At the r2SCAN meta-GGA level, rhombohedral KTbO2 (R-3m) shows a mean electron effective mass of 0.67 electron masses.

According to r2SCAN+U, monoclinic K2TlPuF6 (P21/c) has a nearest neighbours (Pu–F) of 2.27 Å, a nearest neighbours (K–F) of 2.62 Å and a nearest neighbours (Tl–F) of 2.66 Å.

According to r2SCAN meta-GGA, monoclinic NaZr2F8 (C2/m) has an electrons per atom (filled shells, Zr 4d) of 1.7, a band centre from the Fermi level (filled shells, Zr 4d) of -7.17 eV, an electrons per atom (filled shells, F 2p) of 5.6 and a band centre from the Fermi level (filled shells, F 2p) of -8.05 eV.

When CsHoCdTe3 (Cmcm) is measured, the density is 5.977 g/cm³ (orthorhombic, X-ray density). At the r2SCAN+rVV10 level, orthorhombic CsHoCdTe3 (Cmcm) shows a shear modulus of 14.9 GPa, a Young's modulus of 36.6 GPa, a Poisson ratio of 0.23, a density of 6.00 g/cm³, a hydrostatic bulk modulus of 21.1 GPa and a universal anisotropy index of 0.91.